Calculated properties

CaBi2Br2 (P-3m1) by r2SCAN meta-GGA -> E$_{form}$ -1.35 eV per atom
cesium hexafluorobromate (CsBrF$_{6}$) (R$\bar{3}$, no. 148) by r2SCAN meta-GGA -> total (electronic + ionic) dielectric constant 6.4